Simulation summary

c-BAs, Hf-for-B substitution, charge -1, Hf relaxed off the site, like an interstitial beside a vacancy
functional: HSE06
remark: rough, as its electronic state depends on the k-points; rough, as a distortion around the defect is nearly unstable
Hf–B bond-stretching force constant (closest B atom among the neighbours of Hf and of its original site): 11.9 eV/Å²
Hf–B bond-stretching force constant k (2nd closest B among the neighbours of Hf and of its original site): 8.3 eV/Å²
Hf–B stretching force constant for the 3rd nearest B among the neighbors of Hf and of its initial site: 7.2 eV/Å²
longitudinal force constant between Hf and each of the 2 nearest As atoms neighboring it or its starting site: 11.8 eV/Å²
Hf–As stretching force constant for the 3rd nearest As among the neighbors of Hf and of its initial site: 12.4 eV/Å²
Hf–As stretching force constant for the 4th nearest As among the neighbors of Hf and of its initial site: 7.3 eV/Å²